DFT results

Formula  Symmetry  Theory  Result
Be4Cd3S6Se  R3m  PBEsol  elastic constant C13 47.24 GPa; elastic constant C33 167.9 GPa; elastic constant C44 27.92 GPa; Poisson's ratio (Hill average) 0.307; longitudinal speed of sound in a polycrystal 5.293 km/s; transverse speed of sound in a polycrystal 2.792 km/s
Pt2RhTa  P4/mmm  PBEsol  elastic constant C13 223.8 GPa; elastic constant C33 437.7 GPa; elastic constant C44 173.6 GPa; Poisson's ratio (Hill average) 0.292; longitudinal speed of sound in a polycrystal 5.111 km/s; transverse speed of sound in a polycrystal 2.769 km/s
ZnGeTe2  P3m1  rev-vdW-DF2  elastic constant C13 25.26 GPa; elastic constant C33 63.91 GPa; elastic constant C44 20.19 GPa; Poisson's ratio (Hill average) 0.277
Pd2AuAl  P4/mmm  LDA  elastic constant C13 180.3 GPa; elastic constant C33 234.2 GPa; elastic constant C44 87.74 GPa; Poisson's ratio (Hill average) 0.370; longitudinal speed of sound in a polycrystal 4.649 km/s; transverse speed of sound in a polycrystal 2.109 km/s
InAl4BP6  P3m1  PBEsol  elastic constant C13 49.62 GPa; elastic constant C33 186.5 GPa; elastic constant C44 39.34 GPa; Poisson's ratio (Hill average) 0.292; Vickers hardness (empirical estimate) 6.348 GPa; longitudinal speed of sound in a polycrystal 6.986 km/s
Li2O2Sr  I41/amd  LDA+U  elastic constant C13 57.70 GPa; elastic constant C33 194.9 GPa; elastic constant C44 41.24 GPa; Poisson's ratio (Hill average) 0.271; longitudinal speed of sound in a polycrystal 6.291 km/s; transverse speed of sound in a polycrystal 3.528 km/s
NiRh2Sc  P4/mmm  HSE06  elastic constant C13 155.9 GPa; elastic constant C33 258.4 GPa; elastic constant C44 110.5 GPa; Poisson's ratio (Hill average) 0.301; longitudinal speed of sound in a polycrystal 5.751 km/s; transverse speed of sound in a polycrystal 3.069 km/s
AlMg2Sn  I4/mmm  PBEsol  elastic constant C13 40.50 GPa; elastic constant C33 85.14 GPa; elastic constant C44 19.12 GPa; Drude plasma energy (mean over directions) 8.954 eV; Drude plasma energy (in the basal plane) 9.402 eV; Drude plasma energy (along c) 7.983 eV